First-principles data

According to harmonic transition-state theory on rev-vdW-DF2, SiI₃* dissociation to SiI₂* + I* over the Ru/Si-terminated CsCl-type RuSi(110) slab (remark: this method missed its lab check on barriers) has a log₁₀ of the forward rate constant k_f (s⁻¹) at 200 °C of 11.3, a log₁₀ of the forward rate constant k_f (s⁻¹) at 300 °C of 11.6, a log₁₀ of the forward rate constant k_f (s⁻¹) at 400 °C of 11.8 and a log10 of the backward rate constant in site⁻¹ s⁻¹ at 300 °C and unit coverages of 11.2. According to rev-vdW-DF2//r2SCAN+rVV10, the reaction [C2H5O]* + MoCl5 → Cl* + [C2H5O]MoCl4* at a full inhibitor layer of ethanol (bound by EtOH → C2H5O* + ½ H2; 6.7 per nm²), less one molecule per cell, on clean W(110) (cell footprint 1.48 nm²) (remark: not checked against measurements; from a constrained structure, not a true saddle; the reference layer relaxed to a lower form; the top may be a constrained point on the way into the layer) has a transition-state energy relative to the separated reactants of -0.73 eV. At the scalar-relativistic LDA level, an isolated pair of neutral As and Bi atoms (lowest electronic state found, relative to the separate atoms) (remark: not checked against measurements) shows an E_int at R = 0.35 Å of 9402.3 eV, an E_int at R = 0.4 Å of 6499.1 eV, an E_int at R = 0.45 Å of 4590.7 eV, an E_int at R = 0.5 Å of 3273.5 eV, an E_int at R = 0.6 Å of 1754.7 eV and an E_int at R = 0.7 Å of 1015.8 eV. According to r2SCAN on r2SCAN+rVV10 geometries, a surface Cu atom (bonded to 9 Cu, and to C of the adsorbate; 0.2 Å above the adsorbate-free surface's top heavy atom; one of 2 alike) beside intact adsorbed hexafluorobutadiene on clean Cu(111) (surface concentration Γ = 1.14 nm⁻²) has a Bader atomic charge q(Cu) in the electronic ground state of 0.10 e and a Bader charge on Cu in the core-hole state, including the charge of the hole of 0.59 e. At the r2SCAN+rVV10 level, a C atom (in CH3; bonded to 3 H, and to Si of the surface) of reacted InMe3 (split into C2H6ClIn (with Cl from the slab, with no bond to the surface) and CH3 (on Si)) on Si(100)-(2×1) with two Cl atoms per dimer, one at each end (surface concentration Γ = 0.85 nm⁻²) (remark: other products may be lower) shows a carbon–hydrogen bond length of 1.09 Å, a r(C_ads–Si_surf) of 1.88 Å and a Δz above the uppermost heavy atom of the adsorbate-free surface of -0.1 Å. At the r2SCAN with HSE06 band edges + a polaron self-interaction correction level, C on Hf's site in monoclinic HfO2 (P21/c) (remark: the host's gap may be too narrow; the carriers probably lie mostly on the host's atoms) shows a (+/0) CTL above the VBM of 1.01 eV and a (+/0) CTL below the CBM of 4.68 eV. According to a mean-field microkinetic model on rev-vdW-DF2 (worse than guessing on published processes), Ru growth on Ru(0001) by thermal ALD, half-cycle A: Ru(Me-amd)2(CO)₂, half-cycle B: O₃ (doses: 10 Pa for 2 s then 100 Pa for 10 s, with 5 s purges, Me-amd: N,N'-dimethylacetamidinate) (remark: this model missed its lab check; the model has no sink for the precursor's carbon, so any that stays limits growth; self-limited growth) has a net per-cycle Ru growth at 300 °C of 4.1 atoms/nm² and a net per-cycle Ru growth at 400 °C of 5.0 atoms/nm². According to PW6B95-D3(BJ)//ωB97X-D3(BJ), the gas-phase reaction MoOCl4 + SiCl(OSiH3)3 → Mo(OSi(OSiH3)3)Cl5 (second reactant: a molecular model of a chloride; surface modeled: silica) (remark: not checked against measurements) has an enthalpy change from reactants to products at 298 K of 6.2 kJ/mol. According to rev-vdW-DF2, HBr on Si-terminated tetragonal MoSi₂(112) has a ΔE_ZPE,ads of 0.02 eV, a net Bader charge of the adsorbate of -0.09 e, an adsorbate-induced work function change, one adsorbate per 1.24 nm² of 0.25 eV and a highest unscaled harmonic adsorbate frequency ω_max of 2099 1/cm. According to PBEsol ΔSCF on HSE06 geometries, an O atom (bonded to 3 Si at 1.77 to 1.96 Å; 2.0 Å from the defect's centre; 1.0 Å into the amorphous SiO2 from the Si/SiO2 interface at the channel's upper face) at a Si dangling bond (backed by three Si, a centre of the Pb family) (charge +1; 0.5 Å into the Si from the Si/SiO2 interface at the channel's upper face) in a stack of HfO₂/SiO₂ (IL)/Si(110) (remark: atoms' shifts narrowly missed their lab check; one small model of the interface) has an O 1s core-level shift (CLS) referenced to the same atom in the defect-free cell of 1.34 eV, an initial-state O 1s binding energy shift relative to the same atom in the defect-free structure of 2.26 eV and an O 1s chemical shift due to final-state effects, relative to the same atom in the defect-free system of -0.92 eV. According to r2SCAN+rVV10 with HSE06 band edges, Se on Te's site in α-GeTe (R3m) (in the growth that favours it most, with chemical potentials relative to the elements of -0.48 eV for Se and -0.08 eV for Te) (remark: the defect may not keep this charge in a larger cell; not checked against measurements) has a charge-state -1 formation energy (E_F at the VB maximum) of 1.20 eV and a charge-state -2 formation energy (E_F at the VB maximum) of 2.11 eV. At the ωB97M(2)//PBE0-D3(BJ) level, the gas-phase reaction SnMe3(NCO) → SnMe3 + NCO (remark: not checked against measurements) shows a ΔH_diss(298 K) of the bond of 414.6 kJ/mol. At the PBE0-D3(BJ)//ωB97X-D3(BJ) level, gaseous RuO3 (name: ruthenium trioxide) (remark: not checked against measurements; the double hybrid and the other functionals disagree) shows an adiabatic ionization energy (AIE) of 10.86 eV and an anion vertical detachment energy of 3.30 eV. According to LAK on r2SCAN geometries, an O atom (bonded to 3 In and 1 Ga; 3.98 Å from the defect) at interstitial H (charge -1; as a hydroxyl; nearest metals Ga at 2.3 Å, In at 2.6 Å, In at 2.7 Å, Ga at 2.7 Å and In at 2.9 Å) in amorphous InGaZnO_x (In/Ga/Zn molar ratio 2/2/1) (remark: such values missed their lab check; a learned potential made the glass; the structure isn't a minimum in HSE06; metals trap two of the electrons, and in HSE06 such forms are almost never as stable as charge +1) has a ¹⁷O quadrupole coupling constant (C_Q) of 2.72 MHz. At the r2SCAN+rVV10 level, an isolated slab with 8 metal-atom layers built from bulk P21/c ZrO₂ in the (1̄11) orientation (with 4 adsorbed H₂O per face in a 44 Å² surface unit cell) (remark: not checked against measurements; some molecules are loosely bound and turn easily; sensitive to the arrangement of H) shows an interlayer relaxation between cation layers 7 and 8 relative to the bulk (numbered from the surface with the higher vacuum level) of 0.0 %. According to rev-vdW-DF2 on r2SCAN+rVV10 geometries, one Na atom on free-standing pristine monolayer 1T-PtSe2 (remark: the same calculation in r2SCAN+rVV10 missed its lab check) has a binding strength at the deepest site, measured from the isolated atom (positive if bound) of 1.49 eV and an energy at the penetration transition state, referenced to the free atom of 2.29 eV. According to r2SCAN-D4//ωB97X-D3(BJ), the gas-phase dissociation ReMe → Re + CH3 (remark: not checked against measurements) has a bond dissociation energy at 0 K of 2.21 eV. At the r2SCAN+rVV10//rev-vdW-DF2 level, solid Ru(C10H14)(C10H8) (C10H14 has SMILES CC1=CCC2C=CCC1C2, C10H8 has SMILES c1ccc2ccccc2c1) (molecular crystal in the P21/c structure, primitive cell of 4 formula units) (remark: the same calculation in rev-vdW-DF2 missed its lab check on differences between like compounds) shows a static energy of sublimation ΔE_sub, phonons and molecular vibrations excluded of 136.0 kJ/mol and an enthalpy of sublimation at 298 K, estimated as the static sublimation energy minus 2RT of 131.0 kJ/mol. At the r²SCAN level, an O atom (bonded to 2 In and 1 Zn; 2.55 Å from the defect) at interstitial H (charge -1; as a hydroxyl; nearest metals Zn at 2.4 Å, In at 2.7 Å, In at 2.8 Å, Zn at 2.9 Å and In at 2.9 Å) in InGaZnO₄ (amorphous, low density, 4.75 g/cm³) (remark: such values missed their lab check; a learned potential made the glass; metals trap two of the electrons, and in HSE06 such forms are almost never as stable as charge +1; includes a lasting rearrangement of the glass) shows a ¹⁷O quadrupole coupling constant (C_Q) of 5.48 MHz and a η_Q of 0.55. At the r2SCAN + T-matrix and Boltzmann transport level, O on C's site in C (Fd-3m) (charge +1, 1 unpaired electron, no free-carrier scattering, 1e20 defects/cm³) (remark: this method missed its lab check on dopants that give free carriers; leaves out scattering by the defect's spin or reorientation) shows an average phonon-defect scattering rate at 4 THz due to the mass difference only of 0.0048 ns⁻¹, an average phonon-defect scattering rate at 6 THz due to the mass difference only of 0.026 ns⁻¹, an average phonon-defect scattering rate at 8 THz due to the mass difference only of 0.091 ns⁻¹, an average phonon-defect scattering rate at 12 THz due to the mass difference only of 0.64 ns⁻¹, an average phonon-defect scattering rate at 16 THz due to the mass difference only of 4.0 ns⁻¹ and an average phonon-defect scattering rate at 24 THz due to the mass difference only of 10 ns⁻¹. At the PBE0-D3(BJ) level, the gas-phase reaction SbH2(OiPr) → SbH2(OH) + propene shows an absolute wavenumber of the transition state's imaginary normal mode of 1745 1/cm, a breaking C-H bond length in the transition state of 1.376 Å, a breaking O-C bond length in the transition state of 1.927 Å and a forming O-H bond length in the transition state of 1.253 Å. According to scalar-relativistic Hartree-Fock, an isolated pair of neutral Cs and Pb atoms (lowest electronic state found, classical scattering by the repulsive part of the potential, by centre-of-mass energy) (remark: not checked against measurements) has a MTCS at 100 eV of 6.67 Å², a MTCS at 300 eV of 4.20 Å², a MTCS at 1000 eV of 2.41 Å² and a MTCS at 3000 eV of 1.34 Å². According to LAK + Boltzmann transport with a constant mean free path, B2 TiRh (Pm-3m) (r2SCAN structure) (remark: the same calculation in r2SCAN missed its lab check; the lattice has imaginary phonons at 295 K in one or more functionals) has a 1/(e·abs(mean R_H)) at 295 K of 6.81 ×10²² cm⁻³ and a Hall mobility at 295 K divided by the mean free path in nm of 1.69 cm² V⁻¹ s⁻¹. At the HISS level, the point defect Wᵢ in GaN (spin-polarized, total moment 0 μB at charge state +4 and 1 μB at charge state +3, not the lowest-energy structure but a metastable one at charge state +3) (remark: the carrier changes its orbital on the way; from an extrapolated curve; such barriers missed their lab check, and real ones can be far lower) shows a classical electron capture barrier at charge +4 from the configuration coordinate diagram of 0.40 eV. At the harmonic transition-state theory on optB88-vdW//rev-vdW-DF2 level, cleavage of hydrogen from surface-bound NH₂, with NH and H both staying adsorbed, on RuAl(100) terminated by aluminum (remark: the same calculation in rev-vdW-DF2 missed its lab check on barriers) shows a log₁₀ of the forward rate constant k_f (s⁻¹) at 200 °C of -1.2, a log₁₀ of the forward rate constant k_f (s⁻¹) at 300 °C of 1.3, a log₁₀ of the forward rate constant k_f (s⁻¹) at 400 °C of 3.1 and a log10 of the backward rate constant in site⁻¹ s⁻¹ at 300 °C and unit coverages of 5.1. According to LAK on r2SCAN geometries, an O atom (bonded to 4 In at 2.10 to 2.27 Å) in amorphous InGaZnO_x (In/Ga/Zn molar ratio 4/1/1) (quenched sample no. 2, free of defects) (remark: such values missed their lab check; a learned potential made the glass) has a ¹⁷O quadrupole coupling constant (C_Q) of 2.32 MHz. According to r²SCAN, RhAl (CsCl prototype), Σ3 (111)[11̄0] symmetric tilt GB, B interstitial (lowest-energy site, one solute atom per 0.61 nm²) has a smallest B-Rh spacing around the B solute of 1.99 Å, a Hirshfeld magnetic moment of the boron solute of 0.00 μB and a Voronoi cell volume of the B solute of 10.2 Å³. According to GGA-PBEsol, substitutional S on the Ni site at the Σ3 (112)[11̄0] symmetric tilt grain boundary of CsCl-type NiAl (solute coverage of one atom per 0.80 nm²) (remark: not checked against measurements) has a Rice-Wang change in work of separation per solute atom, solute at its most stable site on either fracture surface (negative if embrittling) of -2.98 eV. According to HSE06 on r2SCAN geometries, an O atom (bonded to 4 In and 1 Ga; 3.43 Å from the defect) at interstitial H (charge +1; as a hydroxyl; nearest metals In at 2.6 Å, In at 2.7 Å, In at 2.8 Å, Ga at 2.9 Å and In at 3.5 Å) in amorphous ternary oxide containing indium and gallium in a mole ratio of 3 to 1 (remark: such values missed their lab check; a learned potential made the glass) has a ¹⁷O quadrupole coupling constant (C_Q) of 2.30 MHz. At the ωB97M-V/C-PCM//B3LYP-D4 level, Ge–H bond cleavage in Ge(OH)₃-H by HF₂⁻ in aqueous solution (associative pathway, 3 additional explicit waters, etchant concentration 1 mol/L) (remark: this method missed its lab check; the change with temperature is unreliable; ωB97M-V's barriers for Ge and SiGe are far above those from measured etch rates) shows a common logarithm of the transition-state theory (TST) rate per bond per second in 1 molar etchant at 80 °C of -4.5. At the transition-state theory on optB88-vdW//r2SCAN+rVV10 (no better than guessing on published processes) level, the initial uptake of (1-ethyl-1,4-cyclohexadiene)(ethylbenzene)ruthenium after the inhibitor butanethiol (100 Pa; a full layer wherever it stays) on clean TiN(100) vs. amorphous Si₃N₄ (4.3 NH₂/nm², 4.3 NH/nm²) (p_precursor = 10 Pa) (remark: r2SCAN+rVV10 missed its lab check on sticking probabilities; first steps on ideal surfaces, not a film's selectivity; one patch of a glass that a learned potential made; the limits are for a further step that takes 1 s or no time; the slab has a lower form; this approach missed its lab check on selectivity; uptake on Si3N4 is rough; uptake on TiN(100) may be too low) shows a lower limit of log10 of the uptake rate on TiN(100) over that on Si₃N₄ at 150 °C of -64.8, a lower limit of log10 of the uptake rate on TiN(100) over that on Si₃N₄ at 250 °C of -52.1, a lower limit of log10 of the uptake rate on TiN(100) over that on Si₃N₄ at 350 °C of -43.5, an upper limit of the common logarithm of the ratio of the uptake rate on the (100) surface of TiN to that on Si₃N₄ at 150 °C of -58.2, an upper limit of the common logarithm of the ratio of the uptake rate on the (100) surface of TiN to that on Si₃N₄ at 250 °C of -48.3 and an upper limit of the common logarithm of the ratio of the uptake rate on the (100) surface of TiN to that on Si₃N₄ at 350 °C of -41.4. At the r²SCAN level, a freestanding 0.59-nm-thick (001)-oriented thin film of NbAs (#109) (4 atomic planes, different top and bottom terminations (top: Nb), ordered array of 8.3 F adatoms per nm² on the upper surface) (remark: magnetic here, unlike the bulk, perhaps spuriously; functionals differ widely on its moments) shows a highest atom-resolved magnetic moment of 0.64 μB, a minimum local magnetic moment (negative if antiparallel to the largest) of -0.04 μB and a signed sum of atomic magnetic moments in the 5-atom cell of 0.64 μB.